O3 adsorbed on fluorinated rutile GeO2(110) with 5.6 terminal and 5.6 bridging F per nm² (associative (non-dissociative) adsorption at 0.93 nm⁻²) was studied in ωB97M-V//r2SCAN+rVV10 (remark: not checked against measurements; depends on the slab's thickness), where its E_ads (negative for stable adsorption) equals -0.25 eV.